Calculated properties

OTi6 (P-31c, #163) by r2SCAN → mean on-site force constant Φ_ii of Ti 158 N/m, mean on-site force constant Φ_ii of O 204 N/m